Calculated properties

Sn4SiS4Se6 (P3m1) / HSE06+D3 / calculated band gap 0.94 eV
Ru-Cu-Al compound RuCu3Al3 (R3m), uniaxial [11-20] strain of +2%, laterally clamped / HISS / calculated band gap 0.00 eV
SiF4 (C2/c) / DD-r2SCANH / calculated band gap 15.45 eV
MgLi2SiS2Se2 (Fmm2) / HSE06 / calculated band gap 3.48 eV
SrCaSe4 (Imma) / HSE06 / calculated band gap 0.00 eV
ZnIn3AsSe4 (P1), P1-ordered, unlike-pair fraction 44% / GW (G0W0 from r2SCAN) / calculated band gap 1.72 eV
Sr2BiSbO4BrCl (Pm) / HSE12s / calculated band gap 4.55 eV
W3MoSe6Te2 (Pmm2), shear strain of +2.25% between the [010] and [001] directions / LDA / calculated band gap 0.82 eV
indium gallium oxide InGaO3 (Cmc21), under biaxial strain of +1% in the (010) plane / HSE06+D3 / calculated band gap 3.32 eV; vs expt.: unstrained InGaO3 (β-Ga2O3 type, C2/m): band gap = 3.3 eV (approximate)
CSe2 (P42/mnm), optimized at 0.5 GPa from an initial P42/mnm cell / HSE06+D3 / calculated band gap 2.97 eV
In3Ga2Sb5 (I-4m2) / LDA / calculated band gap 0.00 eV
C8H14O4 (P1) / r2SCAN0 (remark: doubtful: the cell may not be fully relaxed) / calculated band gap 7.89 eV